First-principles data

formula, symmetry, case, theory, maximum first-shell bond length around silicon [angstrom], perpendicular strain ε⊥ along the (100) normal [%]
disilicon dinitride oxide, #36, "biaxial ε∥ = -1%, (100) plane", DFT-PBEsol, 1.729, 0.373